Compound	Space group	System	Theory	Remark	Result
YPd2Al	P63/mmc	r2SCAN structure	PBEsol + Boltzmann transport with a constant mean free path	the same calculation in r2SCAN missed its lab check; the mean Hall coefficient's sign depends on the scattering that is assumed	ordinary weak-field Hall coefficient at 295 K (negative if electron-like) (field along a) -0.990 ×10⁻¹⁰ m³/C; ordinary weak-field Hall coefficient at 295 K (negative if electron-like) (field along c) -0.266 ×10⁻¹⁰ m³/C; ordinary weak-field Hall coefficient at 295 K (negative if electron-like) (averaged over directions) -0.749 ×10⁻¹⁰ m³/C
La2Ni3	Cmce	r²SCAN geometry, a < c < b setting	HSE06 + Boltzmann transport with a constant relaxation time	the same calculation in r2SCAN missed its lab check on Hall coefficients for a constant mean free path; the mean Hall coefficient's sign depends on the scattering that is assumed	ordinary weak-field Hall coefficient at 295 K (negative if electron-like) (field along a) 2.85 ×10⁻¹⁰ m³/C; ordinary weak-field Hall coefficient at 295 K (negative if electron-like) (field along b) 6.64 ×10⁻¹⁰ m³/C; ordinary weak-field Hall coefficient at 295 K (negative if electron-like) (field along c) 1.59 ×10⁻¹⁰ m³/C; ordinary weak-field Hall coefficient at 295 K (negative if electron-like) (averaged over directions) 3.69 ×10⁻¹⁰ m³/C